First-principles data

An ultrathin sheet of Hf2ZrSe6 (C2/m) (2L) was studied in rev-vdW-DF2, where its calculated min. direct gap equals 0.488 eV.
A (100)-oriented surface of RbCa2Cl5 (Immm) (4.2 Å slab) was studied in BLYP+D3(BJ) (remark: doubtful: it includes the strain energy of another functional's geometry), where its surface energy σ equals 0.42 J/m^2.
A film with its surfaces parallel to the (110) planes of Zr3Te (around 10 angstroms thick, outermost tellurium swapped out for selenium) was studied in DFT-PBEsol, where its E_vac − EF equals 3.76 eV.
L12 Ni3Fe was studied in DFT-r2SCAN, where its density of electronic states g(E) within roughly 0.2 eV on either side of the Fermi level equals 0.589 states/eV per atom, its average vF equals 3.892 10⁵ m/s, its spin polarization P close to the Fermi level equals -55.35 % and its maximum site-projected spin moment equals 3.212 μB. As measured, it has an ordered moment of 3.1 μB (single crystal, for Fe, 300 K, atomically ordered, neutron scattering).
Within DFT-HSE06, a (010)-oriented surface of ZnInNO (Pmc21) (11.6 Å slab) is found to have a surface energy σ of 1.67 J/m^2.
Co2CuAl4 (I4/mmm) was studied in MACE-MPA-0 (machine-learned potential), where its formation energy from the elements equals -0.10 eV/atom.
Within DFT-HSE06, the (010) surface of Cs2In2As2O (C2/m) (10.8 Å film) is found to have a mean nearest-neighbor separation of 2.533 Å, a z_max − z_min of the slab's atomic positions of 9.061 Å and a minimum nearest-neighbour distance of 2.011 Å.
Nb8Mo (I4/mmm) was studied in DFT-r2SCAN, where its mean atomic volume equals 17.7 Å^3/atom.
A neutral Cd interstitial in CdHg2SeTe2 (Cm) (36-atom cell) was studied in DFT-PBEsol (remark: doubtful), where its net μ_spin per cell equals 0.237 μB and its maximum site-projected spin moment equals 0.059 μB.
Within DFT-PBEsol, a (010)-oriented surface of Cu2CdGeSTe3 (Cm) (12.7 Å slab) is found to have a surface energy σ of 0.49 J/m^2.
Au3Cu12Zn10Ag2 (Fmm2) (intermediate defect pair) was studied in DFT-r2SCAN, where its unit-cell parameter a equals 11.42 Å, its b-axis length equals 11.31 Å, its unit cell dimension c equals 11.23 Å and its shortest Ag–Ag distance equals 3.812 Å.
Ag2ClBr (I-42d) was studied in GFN1-xTB (tight binding), where its calculated VBM–CBM gap equals 2.64 eV.
Within optB88-vdW, a Hf dopant on an In site (Hf_{In}) in fluorite-type AuIn2 (6.25% Hf-doped) is found to have a density of electronic states g(E) within roughly 0.4 eV on either side of the Fermi level of 0.391 states/eV per atom.
Within DFT-PBEsol, a (100)-oriented surface of La5Ir2Zn5 (C2/m) (5.7 Å slab) is found to have an E_vac − EF of 2.69 eV.
Within DFT-HSE06, a neutral Sr vacancy in Ba2SrZn2Ga2 (R-3m) (28-atom cell, from the pure elements) (remark: doubtful: it includes the strain energy of another functional's geometry) is found to have a defect formation energy of 3.05 eV.
Within MACE-MPA-0 (machine-learned potential), the (110) surface of SrReO3 (C2/m) (15.6 Å film) is found to have a surface energy σ of 0.77 J/m^2.
A Ni dopant on a vanadium site (Ni_{V}) in YVO4 (I41/amd) (1 in every 8 substituted) was studied in DFT-r2SCAN, where its calculated largest energy gap near the Fermi level equals 1.069 eV and its calculated energy gap between occupied and unoccupied states equals 0.585 eV. Experiment gives undoped YVO4 (I41/amd) a band gap of 3.5 eV (host of activated phosphor).
The (101) surface of BaCaAsF (P4/nmm) (8.4 Å film) was studied in TASK (remark: doubtful: the cells may differ in a second way, such as a distortion that only some of them made, so their differences needn't come from the stated change), where its electron affinity (EA) equals 0.37 eV.
A (100)-oriented surface of TaMnPt2 (I4/mmm) (7.7 Å slab) was studied in DFT-PBEsol, where its density of electronic states g(E) within roughly 0.2 eV on either side of the Fermi level equals 0.878 states/eV per atom, its spin polarization P close to the Fermi level equals -10.24 % and its maximum site-projected spin moment equals 4.147 μB.
Ca2NH (Fd-3m) was studied in DFT-HSE06, where its calculated largest energy gap near the Fermi level equals 2.445 eV and its calculated energy gap between occupied and unoccupied states equals 2.445 eV.
A neutral vacant P site (Va_{P}) (site 1 of 2) in Ga3P2As (P63mc) (calculated in a cell of 36 atoms) was studied in mBEEF, where its maximum site-projected spin moment equals 0.123 μB.
An As dopant on a Sn site (As_{Sn}) (site 2 of 2) in SnSi3 (P-4m2) (1 in every 6 substituted) was studied in DFT-r2SCAN, where its substitutional energy equals 0.15 eV.
Within DFT-PBEsol, CdHg3Te4 (Amm2) is found to have a mean atomic volume of 36.5 Å^3/atom.
Within r2SCAN+D3(BJ), 2H-TaS2 is found to have a density of electronic states g(E) within roughly 0.4 eV on either side of the Fermi level of 0.612 states/eV per atom.
A vanadium dopant on an As site in Cu3AsS4 (P-43m) (1 in every 4 substituted) was studied in DFT-PBEsol (remark: doubtful: the average over energy may be far from the value at the Fermi level itself, and can even change the other way), where its density of electronic states g(E) within roughly 0.4 eV on either side of the Fermi level equals 0.401 states/eV per atom.
Within GFN1-xTB (tight binding), Al2Ga3P5 (Imm2) is found to have a mean atomic volume of 22.1 Å^3/atom.
Within HISS, the (110) surface of Hf3GaN (Cmcm) (6.4 Å film) (remark: doubtful: it includes the strain energy of another functional's geometry) is found to have a surface energy σ of 2.36 J/m^2.
Within DFT-r2SCAN, a (11-20)-oriented surface of In2AuCoSb2 (R-3m) (8.9 Å slab) is found to have a density of electronic states g(E) within roughly 0.2 eV on either side of the Fermi level of 0.520 states/eV per atom.
Within DFT-PBEsol, a Pb dopant on a Sc site (Pb_{Sc}) (next to 5 Bi and 1 Sb) in Sc4SbBi3 (P2/c) (12.5% Pb-doped) is found to have a density of electronic states g(E) within roughly 0.4 eV on either side of the Fermi level of 0.317 states/eV per atom.
Within DFT-HSE06, a (10-10)-oriented surface of Sc2HfZn6 (P6/mmm) (19.3 Å slab) (remark: doubtful: it includes the strain energy of another functional's geometry) is found to have a surface energy σ of 1.53 J/m^2.
Within DFT-HSE06, the (110) surface of M-YTaO4 (C2/c) (4.7 Å film) is found to have an ionisation energy of 7.36 eV.
A (110)-oriented surface of Fe3Co3Pt2Ni2 (P4mm) (5.9 Å slab) was studied in DFT-r2SCAN, where its E_vac − EF equals 4.99 eV.